With harmonic transition-state theory on RPBE//rev-vdW-DF2, we obtain for the dissociation of adsorbed SiBr<sub>2</sub>N(CH<sub>3</sub>)<sub>2</sub> into adsorbed SiBrN(CH<sub>3</sub>)<sub>2</sub> and Br on Si/Ti-terminated C54 TiSi<sub>2</sub>(131) (a < b < c setting) (remark: a pose with a barely broken bond is lower; the path may not begin at the reactant's pose) a log₁₀(k_−1/s⁻¹), reverse step, per site with θ = 1 for each reacting adsorbate, T = 300 °C of 7.1.
With harmonic transition-state theory on r²SCAN+rVV10//rev-vdW-DF2, we obtain for the reaction hfac* + NH3* → Hhfac* + NH2* on Rh(100) (Hhfac: hexafluoroacetylacetone (enol), hfac: hexafluoroacetylacetonate) (remark: the same calculation in rev-vdW-DF2 missed its lab check on barriers) a log₁₀(k_−1/s⁻¹), reverse step, per site with θ = 1 for each reacting adsorbate, T = 300 °C of 5.4.
Calculations on on Ru(10-11), the step Ru(cyclo-CH<sub>2</sub>CHCHCHCHCH)(CO)<sub>3</sub>(a) → Ru(CO)<sub>3</sub>(a) + cyclo-CH<sub>2</sub>CHCHCHCHCH(a) with harmonic transition-state theory on RPBE//rev-vdW-DF2 (remark: a ligand is bound by another atom than usual; the barrier may be too low, as DFT didn't follow the whole path; the barrier may be far too high, as the path may not begin at the reactant's lowest pose) yield a log₁₀(k_−1/s⁻¹), reverse step, per site with θ = 1 for each reacting adsorbate, T = 300 °C of 8.3.
With harmonic transition-state theory on rev-vdW-DF2, we obtain for the reaction cyclo[CCHCHCHCHCH]* → cyclo[CCCHCHCHCH]* + H* on Ru/Si-terminated CsCl-type RuSi(110) precovered with 12.3 Si per nm² (0.97 nm² cell) (remark: this method missed its lab check on clean surfaces' barriers; the barrier may be too high, as the path starts above the reactants' lowest state; the surface itself rearranges) a log₁₀(k_−1/s⁻¹), reverse step, per site with θ = 1 for each reacting adsorbate, T = 300 °C of 2.9.
Calculations on Ni(CO)<sub>4</sub>(ads) → Ni(CO)<sub>3</sub>(ads) + CO(ads) on NiAl(110) (Al/Ni termination, Al precoverage 12.8 nm⁻²) (surface cell area 0.94 nm²) with harmonic transition-state theory on RPBE//rev-vdW-DF2 (remark: the surface itself rearranges; the saddle has no imaginary mode on a rigid slab) yield a log₁₀(k_−1/s⁻¹), reverse step, per site with θ = 1 for each reacting adsorbate, T = 300 °C of 1.7.
Calculations on the reaction SiH3Cl* → SiH3* + Cl* on Si-terminated NbSi2(10-12) precovered with 3.9 N(CH3)2 per nm² (1.53 nm² cell) with harmonic transition-state theory on rev-vdW-DF2 (remark: this method missed its lab check on clean surfaces' barriers; the surface itself rearranges; the layer rearranges into a higher form than its reference, and a lower one may exist; only an estimate, as no saddle converged) yield a log₁₀(k_−1/s⁻¹), reverse step, per site with θ = 1 for each reacting adsorbate, T = 300 °C of 5.1.
With harmonic transition-state theory on RPBE//rev-vdW-DF2, we obtain for the decomposition of *AlH(CH<sub>3</sub>)<sub>2</sub> to *AlH(CH<sub>3</sub>) and *CH<sub>3</sub> over Al-terminated θ-CuAl<sub>2</sub>(001) already covered by 6.8 I adatoms per nm² (surface cell area 1.46 nm²) (remark: the surface itself rearranges) a log₁₀(k_−1/s⁻¹), reverse step, per site with θ = 1 for each reacting adsorbate, T = 300 °C of 3.1 and a log10(s<sub>r</sub>) at 300 °C, with s<sub>r</sub> the reactive sticking coefficient without blocking by the layer of -17.6.
With harmonic transition-state theory on rev-vdW-DF2, we obtain for the reaction SiCl* + H* → HCl* + Si* on Si-terminated tetragonal MoSi2(112) precovered with 14.5 O per nm² (surface cell area 1.24 nm²) (remark: this method missed its lab check on clean surfaces' barriers; the surface itself rearranges; the layer rearranges into a higher form than its reference, and a lower one may exist; the layer has a lower arrangement that the search missed; the barrier may be too high, as the path starts above the reactants' lowest state; may include a further rebuilding of the surface) a log₁₀(k_−1/s⁻¹), reverse step, per site with θ = 1 for each reacting adsorbate, T = 300 °C of -4.9.
Calculations on the reaction Ir(MeCp)* → Ir(cyclo[C(CH2)CHCHCHCH])* + H* on Ir(211) with harmonic transition-state theory on rev-vdW-DF2 (remark: this method missed its lab check on barriers; an adsorbate's ring lies on the surface, and has nearly left its metal) yield a log₁₀(k_−1/s⁻¹), reverse step, per site with θ = 1 for each reacting adsorbate, T = 300 °C of -0.1.
Calculations on the reaction Si3H8* → SiH3SiHSiH3* + H* on Co/Si-terminated CoSi(100) precovered with 3.4 CH2CHCH2 per nm² (1.17 nm² cell) with harmonic transition-state theory on rev-vdW-DF2 (remark: this method missed its lab check on clean surfaces' barriers; the layer rearranges into a higher form than its reference, and a lower one may exist) yield a log₁₀(k_−1/s⁻¹), reverse step, per site with θ = 1 for each reacting adsorbate, T = 300 °C of 9.8 and a log10(s<sub>r</sub>) at 300 °C, with s<sub>r</sub> the reactive sticking coefficient without blocking by the layer of 0.0.
Calculations on the decomposition of N<sub>2</sub>O* to NO* + N* on the (110) surface of molybdenum precovered with ethylbenzene at 1.7 molecules per square nanometer (1.75 nm² cell, PhEt: ethylbenzene) with harmonic transition-state theory on rev-vdW-DF2 (remark: this method missed its lab check on clean surfaces' barriers; the search may have missed a lower arrangement of the layer) yield a log₁₀(k_−1/s⁻¹), reverse step, per site with θ = 1 for each reacting adsorbate, T = 300 °C of -10.3 and a log10(s<sub>r</sub>) at 300 °C, with s<sub>r</sub> the reactive sticking coefficient without blocking by the layer of 0.0.
Calculations on the reaction Hf(MeCp)2* → Hf(cyclo[C(CH2)CHCHCHCH])(MeCp)* + H* on Hf/N-terminated HfN(100) with harmonic transition-state theory on r²SCAN+rVV10//rev-vdW-DF2 (remark: the same calculation in rev-vdW-DF2 missed its lab check on barriers; an adsorbate's ring lies on the surface, and has nearly left its metal; the barrier may be too low, as DFT didn't follow the whole path) yield a log₁₀(k_−1/s⁻¹), reverse step, per site with θ = 1 for each reacting adsorbate, T = 300 °C of -4.3.
Calculations on the surface reaction SiI<sub>3</sub>N(C(CH<sub>3</sub>)(NCH(CH<sub>3</sub>)<sub>2</sub>))(CH(CH<sub>3</sub>)<sub>2</sub>)(ads) → SiI<sub>2</sub>N(C(CH<sub>3</sub>)(NCH(CH<sub>3</sub>)<sub>2</sub>))(CH(CH<sub>3</sub>)<sub>2</sub>)(ads) + I(ads) on CoSi<sub>2</sub>(110) with Co/Si termination with harmonic transition-state theory on RPBE//rev-vdW-DF2 (remark: further bonds break past the saddle) yield a log₁₀(k_−1/s⁻¹), reverse step, per site with θ = 1 for each reacting adsorbate, T = 300 °C of 1.2 and a log10 of the reactive sticking probability at 300 °C of -16.6.
Calculations on the reaction Ta(NH2)Cp(CO)2* → TaCp(CO)2* + NH2* on N-terminated ε-TaN(10-11) with harmonic transition-state theory on RPBE//rev-vdW-DF2 (remark: a pose with a barely broken bond is lower; further bonds break past the saddle) yield a log₁₀(k_−1/s⁻¹), reverse step, per site with θ = 1 for each reacting adsorbate, T = 300 °C of 1.9.
Calculations on surface CH<sub>3</sub>C(C)NCCHN splitting into CH<sub>3</sub>C(C)NC and HCN, all adsorbed, on Al/Co-terminated CoAl(110) precovered with 2.2 I per nm² (surface cell area 0.91 nm²) with harmonic transition-state theory on r²SCAN+rVV10//rev-vdW-DF2 (remark: the same calculation in rev-vdW-DF2 missed its lab check on clean surfaces' barriers; the energy of spin polarization is rev-vdW-DF2's; the barrier may be too high, as the path starts above the reactants' lowest state; the program warned about an electronic state; the slab's lower magnetic state isn't used) yield a log₁₀(k_−1/s⁻¹), reverse step, per site with θ = 1 for each reacting adsorbate, T = 300 °C of -7.0.
Calculations on the reaction SiH2I2* → SiH2I* + I* on Si-terminated tetragonal WSi2(112) precovered with 6.4 Br per nm² (1.24 nm² cell) with harmonic transition-state theory on RPBE//rev-vdW-DF2 (remark: the surface itself rearranges; the layer rearranges into a higher form than its reference, and a lower one may exist; the layer has a lower arrangement that the search missed) yield a log₁₀(k_−1/s⁻¹), reverse step, per site with θ = 1 for each reacting adsorbate, T = 300 °C of 1.8.
Calculations on the reaction HI* → H* + I* on Ni/Si-terminated NiSi(111) precovered with 6.0 I per nm² (surface cell area 1.16 nm²) with harmonic transition-state theory on RPBE//rev-vdW-DF2 (remark: the surface itself rearranges; the layer rearranges into a higher form than its reference, and a lower one may exist) yield a log₁₀(k_−1/s⁻¹), reverse step, per site with θ = 1 for each reacting adsorbate, T = 300 °C of 5.5.
Calculations on the reaction SiH4* + Cl* → SiH3* + HCl* on Si-terminated IrSi(011) (axes b < a < c) precovered with 8.9 Cl per nm² (1.57 nm² cell) with harmonic transition-state theory on optB88-vdW//rev-vdW-DF2 (remark: the same calculation in rev-vdW-DF2 missed its lab check on clean surfaces' barriers; DFT didn't follow the whole path; may be too fast, as any rise to the separated fragments isn't counted) yield a log₁₀(k_−1/s⁻¹), reverse step, per site with θ = 1 for each reacting adsorbate, T = 300 °C of -1.2.
With harmonic transition-state theory on rev-vdW-DF2, we obtain for Al(CH<sub>3</sub>)<sub>3</sub>* → Al(CH<sub>3</sub>)<sub>2</sub>* + CH<sub>3</sub>* on PF<sub>3</sub>-precovered (3.0 nm⁻²) Al/Rh-terminated RhAl(110) (surface cell area 1.01 nm²) (remark: this method missed its lab check on clean surfaces' barriers) a log₁₀(k_−1/s⁻¹), reverse step, per site with θ = 1 for each reacting adsorbate, T = 300 °C of 7.6 and a log10(s<sub>r</sub>) at 300 °C, with s<sub>r</sub> the reactive sticking coefficient without blocking by the layer of 0.0.
Calculations on the reaction Si3H8* → SiH3SiHSiH3* + H* on Si-terminated TiSi(210) (axes b < c < a) with harmonic transition-state theory on rev-vdW-DF2 (remark: this method missed its lab check on barriers; an adsorbate has partly split; it probably has a faster way to split) yield a log₁₀(k_−1/s⁻¹), reverse step, per site with θ = 1 for each reacting adsorbate, T = 300 °C of 6.0.
Calculations on the reaction SiH<sub>2</sub>I<sub>2</sub>* → SiH<sub>2</sub>I* + I* on Si-terminated PtSi(011) (axes b < a < c) precovered with 5.1 F per nm² (surface cell area 1.58 nm²) with harmonic transition-state theory on rev-vdW-DF2 (remark: this method missed its lab check on clean surfaces' barriers; the barrier may be too high, as the path starts above the reactants' lowest state; the surface itself rearranges; the layer rearranges into a higher form than its reference, and a lower one may exist) yield a log₁₀(k_−1/s⁻¹), reverse step, per site with θ = 1 for each reacting adsorbate, T = 300 °C of 3.9 and a log10(s<sub>r</sub>) at 300 °C, with s<sub>r</sub> the reactive sticking coefficient without blocking by the layer of -9.8.
With harmonic transition-state theory on rev-vdW-DF2, we obtain for dissociation of adsorbed SiH<sub>2</sub>I<sub>2</sub> into SiHI<sub>2</sub>* and H* on Si-terminated Mo<sub>3</sub>Si(110) bearing 3.7 PF<sub>3</sub> per nm² (surface cell area 1.35 nm²) (remark: this method missed its lab check on clean surfaces' barriers; the layer rearranges into a higher form than its reference, and a lower one may exist; an adsorbed state may be short-lived; the saddle is mainly another motion than the bond's breaking) a log₁₀(k_−1/s⁻¹), reverse step, per site with θ = 1 for each reacting adsorbate, T = 300 °C of 9.2.
With harmonic transition-state theory on optB88-vdW//rev-vdW-DF2, we obtain for the reaction Al(CH3)2* + PtF6* → Al(CH3)2F* + PtF5* on Pt(111) (remark: the same calculation in rev-vdW-DF2 missed its lab check on barriers; a bond is so stretched that an adsorbate may be little more than its pieces; only an estimate, as no saddle converged; a reactant or product has no intact minimum) a log₁₀(k_−1/s⁻¹), reverse step, per site with θ = 1 for each reacting adsorbate, T = 300 °C of -0.9.
Calculations on the surface step WF<sub>6</sub>* + Al* → WF<sub>5</sub>* + AlF* on the (110) face of tungsten with harmonic transition-state theory on rev-vdW-DF2 (remark: this method missed its lab check on barriers; the saddle is only one stage's, and another may be higher; DFT didn't follow the whole path) yield a log₁₀(k_−1/s⁻¹), reverse step, per site with θ = 1 for each reacting adsorbate, T = 300 °C of -13.2.